Calculated properties

crystal & symmetry & theory & result \\
\hline
MnInF3 & Ama2 & r2SCAN+U & number of electrons in occupied 2p states per F atom 5.7; occupied F 2p band center relative to the valence band maximum -4.91 eV \\
YNi$_2$Si$_2$ & I4/mmm & DFT (r2SCAN) & imaginary part of the interband dielectric function at 3 eV 9.9; imaginary part of the interband dielectric function at 5 eV 7.8 \\
Cr$_2$OSe & P2$_1$/m & r2SCAN with spin–orbit coupling & magnetocrystalline anisotropy energy per unit volume 0.79 MJ/m³; MCA energy 0.15 meV per magnetic atom \\
Sc$_5$Ir$_4$Si$_{10}$ & P4/mbm & DFT (r2SCAN) & average Sc Bader charge 1.61 e; average Ir Bader charge -2.52 e; average Si Bader charge 0.20 e \\
Ba$_3$Bi$_2$RuO$_9$ & P-1 & DFT (r2SCAN) & net magnetization 0.00 μB per atom \\
BaAu$_4$Sn$_{12}$ & Im-3 & DFT (r2SCAN) & bulk modulus 67 GPa \\
CoNiRh2 & P4/mmm & DFT (r2SCAN) & density of states at the Fermi level 0.78 per eV per atom \\
SrTe$_3$S$_6$ & Cmc2$_1$ & r2SCAN with spin–orbit coupling & r2SCAN band gap with spin-orbit coupling 0.65 eV \\